First-principles data

LAK on r2SCAN geometries predicts that an In atom (bonded to 5 O; 3.90 Å from the defect) at an O vacancy with one H 2.1 Å away (charge -1; as H on metal; the missing O was bonded to 1 Ga and 3 Zn; the metals nearest to the vacant site are Ga at 1.7 Å, Zn at 1.8 Å, Zn at 2.0 Å, Zn at 2.6 Å and Zn at 2.7 Å) in amorphous InGaZnO4 quenched at 270 K/ps (remark: such values missed their lab check, which had only other elements; a learned potential made the glass; it may ionize in a larger cell; metals trap two of the electrons, and in HSE06 such forms are almost never as stable as charge +1; includes a lasting rearrangement of the glass; the sign means little, as η is near 1) has a ¹¹⁵In quadrupolar coupling constant C_Q of -232 MHz.
HISS gives the complex formed by lithium at the gallium position and interstitial hydrogen in beta-gallium oxide (Ga site type: 4 × O at mean 1.84 Å, spin polarization 1 μB at q = 0 and 0 μB at q = -1) (remark: the host also self-traps holes; such barriers missed their lab check, and real ones can be far lower) a Marcus-theory energy barrier to hole capture, initial charge -1 of 0.05 eV.